Computed values

tetragonal KNa2ThF8 in I-4m2 / r²SCAN / volume: 15.3 Å³ per atom
monoclinic Ce2PuTaN6 in P2_1/c / r²SCAN / volume: 13.5 Å³ per atom